Simulation summary

Within RPBE + defect scattering theory, a native silicon interstitial in calcium monosilicide (CaSi) in Cmcm (remark: not checked against measurements; less reliable, as a host atom has left its site; another form may be the real one) is found to have a direction-averaged residual resistivity per atomic percent in the dilute limit of 45.6 μΩ cm per at.%.
Within harmonic transition-state theory on optB88-vdW//rev-vdW-DF2, the elementary step CH$_3$C* + * → CH$_2$C* + H* on CoSi$_2$(111) with Si termination (remark: the same calculation in rev-vdW-DF2 missed its lab check on barriers) is found to have a log10 of the rate constant of the forward reaction in s⁻¹ at 200 °C of 4.1, a log10 of the rate constant of the forward reaction in s⁻¹ at 300 °C of 5.5, a log10 of the rate constant of the forward reaction in s⁻¹ at 400 °C of 6.6 and a log10 of the reverse rate constant in s⁻¹ at 300 °C, per site at unit coverages of 5.2.
Within r2SCAN on r2SCAN+rVV10 geometries, a Br atom (bonded to Ta; Br-Ta 2.42 Å; one of 3 alike) of gaseous tantalum pentabromide (TaBr5) (isolated molecule) is found to have a ground-state q$_{Bader}$(Br) of -0.42 e and a Br Bader charge (core-hole state, incl. hole charge) of 0.16 e.
Nickel at the indium position in bixbyite indium sesquioxide (charge +1, on the In site with 6 O at 2.18 Å, atom: In with 6 O at 2.11 to 2.23 Å, 3.8 Å from the defect) was studied in PBEsol ΔSCF on r2SCAN geometries (remark: such values missed their lab check, which had only other elements), where its In 3d XPS chemical shift vs. the equivalent site in the defect-free crystal equals 0.32 eV and its In 3d core-level shift with respect to the site-averaged pristine bulk value equals 0.33 eV.
Within HSE06, hydrogen at the germanium position in zincblende Ge$_{0.5}$Si$_{0.5}$ in F-43m is found to have a (0/1-) CTL above the VBM of 0.39 eV and a (0/1-) CTL below the CBM of 0.70 eV.
Within B3LYP-D4/C-PCM, the second intermediate in the aqueous cleavage of the Si-N bond of Si(NHSiH3)2F-NHSiH3 (a cluster model of silicon nitride) by H2F3⁻ (3 further explicit waters, etchant at 1 mol/L, associative path; at this point: adduct) is found to have a Si–N distance to the leaving group of 1.735 Å.
an O dangling bond (backed by one Si) near the interface of SiO2 on Si0.75Ge0.25(110) strained to Si (within non-crystalline SiO$_2$, 5.8 Å from interface no. 1) was studied in HSE06 (remark: one site in one model; shallow levels aren't counted), where its stable charge from the valence band maximum to the conduction band minimum of Si$_{0.75}$Ge$_{0.25}$ equals -1 e.
Within PBEsol on HSE06 geometries, carbon at the oxygen position in ferroelectric orthorhombic hafnium dioxide (charge state +1, total spin 1/2, O site with CN = 4 (avg. O–Hf 2.18 Å), point group ≈ C1) (remark: the electron may be partly the host's own) is found to have an integrated spin density summed over all C sites of 0.59 electrons, an integrated spin density summed over all Hf sites of 0.13 electrons and an integrated spin density summed over all O sites of 0.29 electrons.
atomic H on H-precovered Ru(0001) (10.1 H/nm²) (supercell area of 1.59 nm²) was studied in optB88-vdW//rev-vdW-DF2 (remark: the same calculation in rev-vdW-DF2 missed its lab check on clean surfaces; the search may have missed a lower arrangement of the layer; the clean surface's cell may differ in width), where its change in adsorption energy relative to the clean surface (positive = weaker binding) equals 0.08 eV.
Rh interstitial in a-Ru$_{70}$Ta$_{30}$ (starting positions at the largest voids, after relaxation, mean over sites) was studied in PBEsol on r2SCAN geometries (remark: the same calculation in r2SCAN missed its lab check; a learned potential made the glass; other atoms move most in some hops; single hops understate the barrier to diffusion), where its activation energy of the lowest-barrier elementary jump equals 1.86 eV.
wurtzite Al$_{0.75}$Sc$_{0.25}$N with 16.7% La on the cation sublattice (fully relaxed Al$_{28}$Sc$_{12}$La$_8$N$_{48}$ supercell, one special quasi-random structure) was studied in r2SCAN+rVV10 (remark: this method missed its lab check), where its ε$_∞$ perpendicular to c equals 5.69 and its ε$_∞$ parallel to c equals 5.79.
Within ωB97M-V/SMD//B3LYP-D4 with no outer waters, aqueous [Si(C7H4O3)(OH)3]⁻ (trigonal bipyramidal, singlet, ligand bound by 1 carboxyl O and 1 phenolic O; ligand, in any protonation state: salicylate) is found to have an IAO-derived charge on the silicon atom of 1.88 e, an intrinsic atomic orbital charge on the salicylate ligand of -1.25 e, a mean IAO partial charge on the OH ligands of -0.54 e and a q$_{IAO}$(most positive H) of 0.403 e.
Within r2SCAN with semicore states, an In atom (bonded to 6 O at 2.08 to 2.63 Å) in low-density a-InGaZnO$_4$ model with ρ = 5.24 g·cm⁻³ (defect-free, melt-quenched sample 7) (remark: such values missed their lab check, which had only other elements; a learned potential made the glass) is found to have a quadrupole coupling constant C_Q of ¹¹⁵In of 223 MHz.
Within transition-state theory with Eckart tunneling on CCSD(T)//ωB97X-D3(BJ), the oxidative addition Ir(CH$_2$CHCH$_2$)(CO)$_2$(g) + HCl(g) → IrH(CH$_2$CHCH$_2$)Cl(CO)$_2$(g) (remark: the same calculation in ωB97M-V missed its lab check on rates; may be far slower at low pressure; its basis overbinds saddles with such heavy atoms, so the barrier is probably too low) is found to have a log₁₀ of the rate coefficient in cm³ molecule⁻¹ s⁻¹ at 100 °C in the high-pressure limit of -19.0, a log₁₀ of the rate coefficient in cm³ molecule⁻¹ s⁻¹ at 200 °C in the high-pressure limit of -17.8, a log₁₀ of the rate coefficient in cm³ molecule⁻¹ s⁻¹ at 300 °C in the high-pressure limit of -17.0 and a log₁₀ of the rate coefficient in cm³ molecule⁻¹ s⁻¹ at 400 °C in the high-pressure limit of -16.3.
the fourth transition state in the aqueous cleavage of the Si-N bond of Si(NH2)3-NHSi(CH3)3 (a cluster model of SiCN) by water (3 further explicit waters, in pure water, associative path; at this point: Si-N breaks) was studied in ωB97M-V/SMD//B3LYP-D4, where its Wiberg bond index of the Si–N bond to the leaving group equals 0.17, its charge of the central Si in Knizia's intrinsic atomic orbital scheme equals 1.74 e and its IAO charge q(N) of the leaving atom equals -0.97 e.
titanium at the coincidence-site-lattice interface between iridium (111) and titanium-terminated TiN(111) (substituting at the Ir site of greatest compression, areal density one solute per 1.02 nm², 16:13 cell matching, rotation angle 13.9°, TiN in-plane strains of 0.8% and 0.8%) was studied in r²SCAN (remark: not checked against measurements; an idealized interface, with no sites tried inside the TiN), where its solute segregation energy, referenced to a substitutional site in bulk Ir (negative values favour segregation) equals 0.30 eV.
Within ωB97M(2)//PBE0-D3(BJ), gaseous Fe(nacnac)2 (nacnac: N,N'-dimethyl-2,4-pentanediiminato) (remark: a ground state's spin is unsure) is found to have a ΔE$_T$–Q (E$_{triplet}$ − E$_{quintet}$) of -9.0 kJ/mol and an energy of the broken-symmetry singlet relative to the quintet of 22.9 kJ/mol.
Within RPBE//rev-vdW-DF2, the Si-terminated TiSi(210) slab with SiCl$_2$I$_2$ adsorbed (bulk axes b < c < a) (remark: the same calculation in rev-vdW-DF2 missed its lab check; an adsorbate has partly split; some starts fell apart, so it may be short-lived) is found to have an adsorption energy E$_{ads}$ (negative = bound) of -0.50 eV and a formation energy w.r.t. HCl(g) + SiH$_4$(g) + HI(g) + H$_2$(g) of -3.00 eV.
Ge on Y's site in cubic Y2O3 in Ia-3 (charge -1, on the Y site with 6 O at 2.28 Å, atom: O with 3 Y at 2.15 to 2.26 Å, 2.9 Å from the defect) was studied in PBEsol ΔSCF on r2SCAN geometries (remark: such values missed their lab check), where its O 1s core-electron binding energy shift (ΔCEBE) relative to the pristine lattice equals -0.97 eV.
Within G0W0@r2SCAN + r2SCAN relaxation energies, As on Ca's site in CaF2 in Fm-3m (remark: the host's gap may be too narrow; not converged with the cell's size; not checked against measurements) is found to have a (1+/0) CTL above the VBM of 7.20 eV and a (0/1-) CTL above the VBM of 7.76 eV.
Cl-adsorbed AlN(10-10) (θ = 2.2 Cl/nm², initially adsorbate-free surface) (0.93 nm² supercell) was studied in r2SCAN+rVV10 (remark: from a provisional projection), where its mean ICOHP of the intact N–Al back bonds before modification, for surface N bonded to 1 Cl of the added atoms equals -6.81 eV and its mean ICOHP of the intact N–Al back bonds after modification, for surface N bonded to 1 added Cl equals -5.14 eV.
the reaction Al(N(CH3)2)(CH3)2* → Al(N(CH3)2)(CH3)* + CH3* on Al-terminated Al3Ta(110) was studied in RPBE//rev-vdW-DF2 (remark: an earlier saddle may be higher; no saddle was found on the path; the top lies below the separated reactants or products), where its barrier along the proposed path, relative to the adsorbed reactant equals -0.10 eV and its energy of the highest point on the proposed path relative to the gas-phase reactant equals -0.79 eV.
Within CCSD(T)//ωB97X-D3(BJ), the gas-phase dissociative electron attachment e⁻ + LaCl2(SMe) → LaCl2 + SMe⁻ (remark: not checked against measurements) is found to have a thermodynamic threshold (T = 0 K) of 1.93 eV.
Within ωB97M-V/C-PCM//B3LYP-D4 with no outer waters and a literature proton hydration energy, the solution-phase equilibrium [Ce(NO$_3$)(H$_2$O)$_8$]²⁺ ⇌ [Ce(NO$_3$)(OH)(H$_2$O)$_6$]⁺ + H⁺ + H$_2$O (solvent: water) (ligand, in any protonation state: nitrate) (remark: the same calculation in ωB97M-V/SMD missed its lab check) is found to have a −log K$_a$ at 25 °C of -2.0.
4H-SiC (space group P6₃mc) in which Al replaces 6.25% of the C atoms (3.0×10²¹ cm⁻³) (r2SCAN cell dimensions of the dopant-free crystal, periodic neutral dopants, h site 4-fold coordinated by Si, local point group 3m, spin-orbit effects excluded) was studied in TASK on r2SCAN geometries (remark: not checked against measurements; another form is close in energy, and other methods may prefer it), where its doping-induced shift of the lowest level of the split valence band edge (majority spin) equals -0.282 eV, its spectral weight carried by the lowest level split from the top of the valence band, for majority spin equals 70 %, its doping-induced energy shift of the second-lowest VBM sublevel, majority spin equals 2.572 eV and its majority-spin spectral weight carried by the second-lowest level arising from the splitting of the valence band maximum (VBM) equals 14 %.
an isolated Na⁰–Ni⁰ atom pair (lowest state found, E(AB) − E(A) − E(B)) was studied in scalar-relativistic PBE0 (remark: not checked against measurements), where its pair potential V(r) at r = 1.6 Å equals 2.710 eV, its pair potential V(r) at r = 1.8 Å equals 0.631 eV, its pair potential V(r) at r = 2 Å equals -0.537 eV and its pair potential V(r) at r = 2.2 Å equals -1.108 eV.
Within PBE0-D3(BJ)//ωB97X-D3(BJ), the reactant complex of the gas-phase abstraction Zn(CH3)2 + OH → Zn(CH2)(CH3) + H2O (doublet) (remark: not checked against measurements) is found to have an enthalpy relative to the separated reactants at 298 K of -128.6 kJ/mol.
An O atom (bonded to 1 In and 2 Ga; 3.96 Å from the defect) at interstitial H (charge -1; as H on metal; nearest metals In at 1.9 Å, In at 1.9 Å, Ga at 2.7 Å, Ga at 2.8 Å and Ga at 3.3 Å) in amorphous oxide of In and Ga in the atomic ratio 1:2 was studied in LAK on r2SCAN geometries (remark: such values missed their lab check; a learned potential made the glass; usually not the lowest form at this charge), where its ¹⁷O quadrupole coupling constant (C_Q) equals 4.77 MHz.
Within PBE0-D3(BJ)//ωB97X-D3(BJ), the gas-phase dissociative electron attachment e⁻ + Ti(MeCp)I3 → Ti(MeCp)I2 + I⁻ (remark: not checked against measurements) is found to have a thermodynamic threshold (T = 0 K) of -0.70 eV.
Within r2SCAN on HSE06 geometries, Al on Si's site next to interstitial O in beta-Si3N4 in P63/m (charge 0, spin 1/2, about C1 symmetry, nucleus: Si with 4 N at 1.73 to 1.74 Å, 3.29 Å from the atom with the most spin) (remark: the isotropic part lacks core polarization) is found to have a ²⁹Si a$_{iso}$ of 15.6 MHz and a silicon-29 dipolar hyperfine coupling constant (A∥ − A$_{iso}$)/2 of -0.50 MHz.
Within r²SCAN, a Ga atom (bonded to 4 O at 1.84 to 1.87 Å) in amorphous oxide of Ga and Zn in the atomic ratio 1:2 (defect-free, melt-quenched sample 1) (remark: such values missed their lab check; a learned potential made the glass) is found to have a ⁷¹Ga C_Q of 8.7 MHz and an electric field gradient asymmetry parameter of 0.82.
Within ωB97M-V/SMD//B3LYP-D4, the third transition state in the aqueous cleavage of the Sn-O bond of Sn(OH)3-OSn(OH)3 (a cluster model of SnO2) by HF2⁻ (3 further explicit waters, etchant at 1 mol/L, a path on which the metal first binds the new group; at this point: Sn-O breaks) is found to have a Wiberg bond index of the Sn–O bond to the leaving group of 0.06, a charge of the central Sn in Knizia's intrinsic atomic orbital scheme of 2.02 e and an IAO charge q(O) of the leaving atom of -0.91 e.